DFT results

[PBEsol] cubic silicon nitride, +3% biaxial strain in the (111) plane: theoretical band gap = 2.53 eV; vs measured: unstrained Si3N4 (c (cubic), Fd-3m): band gap 4.8 eV
[r²SCAN] trigonal LiCsGeF6 (P312), +1.5% biaxial strain in the (0001) plane: theoretical band gap = 7.14 eV
[QSGW] rhombohedral Sn2ZrS6 (R-3): theoretical band gap = 1.82 eV
[optB86b-vdW] cubic PdNbTi2 (Fm-3m): theoretical band gap = 0.00 eV